First-principles data

Crystal & System & Theory & Remark & Result \\
\hline
decomposition of surface-bound SiHN(CH$_3$)$_2$ to surface-bound N(CH$_3$)$_2$ and SiH on silicon-terminated Mo$_5$Si$_3$(110) & - & RPBE//rev-vdW-DF2 & - & activation barrier from the adsorbed reactant 1.16 eV \\
*CH$_3$CH → *CH$_3$C + *H on t-WSi$_2$(112) (tetragonal phase, Si-terminated) & - & optB88-vdW//rev-vdW-DF2 & the same calculation in rev-vdW-DF2 missed its lab check; the surface itself rearranges & activation barrier from the adsorbed reactant 0.78 eV \\
AlH(CH$_3$)Br* decomposition to AlHBr* + CH$_3$* on an Al-terminated γ-TiAl(110) slab & - & rev-vdW-DF2 & this method missed its lab check & activation barrier from the adsorbed reactant 0.41 eV; energy of the transition state relative to the gas-phase reactant -1.42 eV \\
dissociation of adsorbed CHCOH into adsorbed CCOH and H on Ir(211) & - & r2SCAN+rVV10//rev-vdW-DF2 & the same calculation in rev-vdW-DF2 missed its lab check & activation barrier from the adsorbed reactant 0.66 eV; energy of the transition state relative to the gas-phase reactant -3.89 eV \\
decomposition step of surface-bound cyclic CCHCH$_2$CHCHCHCHCH to cyclic CCCH$_2$CHCHCHCHCH plus adsorbed H on Cu(111) & - & rev-vdW-DF2 & this method missed its lab check & activation barrier from the adsorbed reactant 1.10 eV \\
the reaction CH3N(C)CH2* → CH3NC* + CH2* on Al/Co-terminated CoAl(110) & - & optB88-vdW//rev-vdW-DF2 & the same calculation in rev-vdW-DF2 missed its lab check; the program warned about an electronic state & activation barrier from the adsorbed reactant 0.93 eV \\
the reaction NH2N* → NH2* + N* on Mo(110) & - & r2SCAN+rVV10//rev-vdW-DF2 & the same calculation in rev-vdW-DF2 missed its lab check & activation barrier from the adsorbed reactant 0.61 eV \\
cleavage of hydrogen from surface-bound CH$_3$C(CH$_3$)NCCH$_2$, with CH$_3$C(CH$_2$)NCCH$_2$ and H both staying adsorbed, on NiSi$_2$(111) terminated by silicon & - & optB88-vdW//rev-vdW-DF2 & the same calculation in rev-vdW-DF2 missed its lab check & activation barrier from the adsorbed reactant 0.78 eV \\
cyclo[CH(SiH)CHCHCHCH](ad) → C5H5(ad) + SiH(ad) on MoSi$_2$(112) (tetragonal, Si-terminated, C5H5 = cyclopentadienyl) & - & rev-vdW-DF2 & this method missed its lab check; the surface itself rearranges; the saddle has no imaginary mode on a rigid slab & activation barrier from the adsorbed reactant 0.68 eV \\
reaction W((CH3)3CN)2* → W(CH3C(CH2)(CH3)N)((CH3)3CN)* + H* on W(110) & - & rev-vdW-DF2 & this method missed its lab check & activation barrier from the adsorbed reactant 0.68 eV \\
the reaction CH3CH2CH3* → CH3CH2CH2* + H* on Si-terminated IrSi(011) (axes b < a < c) & - & r2SCAN+rVV10//rev-vdW-DF2 & the same calculation in rev-vdW-DF2 missed its lab check & activation barrier from the adsorbed reactant 0.92 eV; energy of the transition state relative to the gas-phase reactant 0.52 eV \\
dissociation of adsorbed CH$_2$NH into adsorbed CH$_2$N and H on Ru(0001) & - & r2SCAN+rVV10//rev-vdW-DF2 & the same calculation in rev-vdW-DF2 missed its lab check & activation barrier from the adsorbed reactant 0.69 eV; energy of the transition state relative to the gas-phase reactant -1.44 eV \\
Rh(CH$_2$CHCHCH$_2$)* → Rh* + CH$_2$CHCHCH$_2$* on the Rh(211) surface & - & optB88-vdW//rev-vdW-DF2 & the same calculation in rev-vdW-DF2 missed its lab check; the saddle is mainly another motion than the bond's breaking & activation barrier from the adsorbed reactant 0.37 eV \\
the reaction CH2NH2* → CH2* + NH2* on Al/Sc-terminated Al3Sc(111) & - & RPBE//rev-vdW-DF2 & - & activation barrier from the adsorbed reactant 1.22 eV \\
dissociation of adsorbed CHCHO into adsorbed C$_2$H$_2$ and O on Co(0001) & - & optB88-vdW//rev-vdW-DF2 & the same calculation in rev-vdW-DF2 missed its lab check & activation barrier from the adsorbed reactant 0.73 eV \\
reaction NiO(Cp)* → NiO* + (Cp)* on Ni(111) & - & optB88-vdW//rev-vdW-DF2 & the same calculation in rev-vdW-DF2 missed its lab check & activation barrier from the adsorbed reactant 0.49 eV \\
elementary step CH$_2$CH* + * → CH$_2$* + CH* on Si-terminated TiSi$_2$(111) in the C54 phase & - & RPBE//rev-vdW-DF2 & - & activation barrier from the adsorbed reactant 1.10 eV \\
reaction Ni(CO)4* → Ni(CO)3* + CO* on Ni/Si-terminated NiSi(111) precovered with 2.6 H per nm² & 1.16 nm² of surface per periodic cell & RPBE//rev-vdW-DF2 & an adsorbed state may be short-lived; only an estimate, as no saddle converged; the reactant is unbound in this method, so this means little & activation barrier from the adsorbed reactant 0.03 eV \\
cleavage of hydrogen from surface-bound SiH$_2$I$_2$, with SiHI$_2$ and H both staying adsorbed, on Mo$_3$Si(110) terminated by silicon & - & RPBE//rev-vdW-DF2 & it probably has a faster way to split & activation barrier from the adsorbed reactant 0.10 eV; energy of the transition state relative to the gas-phase reactant -0.81 eV \\
loss of one H atom from adsorbed Ir(CH$_2$CHCH$_2$) to the Al/Ir-terminated IrAl(110) surface, leaving Ir(CH$_2$CHCH)* and H* & - & RPBE//rev-vdW-DF2 & - & activation barrier from the adsorbed reactant 0.93 eV \\
loss of one H atom from adsorbed HCHO to the Co/Si-terminated CoSi(100) surface, leaving HCO* and H* & - & RPBE//rev-vdW-DF2 & - & activation barrier from the adsorbed reactant 0.45 eV; energy of the transition state relative to the gas-phase reactant -0.36 eV \\
the reaction SiHCl3* → SiHCl2* + Cl* on Co/Si-terminated CoSi2(110) & - & rev-vdW-DF2 & this method missed its lab check; it probably has a faster way to split & activation barrier from the adsorbed reactant 0.37 eV; energy of the transition state relative to the gas-phase reactant -0.07 eV \\
reaction Rh(CH3CH(CH2)CH3)F2* → Rh(CH3CH(CH2)CH3)F* + F* on Al/Rh-terminated RhAl(110) & - & RPBE//rev-vdW-DF2 & further bonds break past the saddle & activation barrier from the adsorbed reactant 0.51 eV \\
reaction Al(Me-amd)(CH3)* → Al(Me-amd)* + CH3* on Al-terminated θ-CuAl2(001) & Me-amd: N,N'-dimethylacetamidinate & r2SCAN+rVV10//rev-vdW-DF2 & the same calculation in rev-vdW-DF2 missed its lab check; the barrier may be too low, as DFT didn't follow the whole path & activation barrier from the adsorbed reactant 1.15 eV \\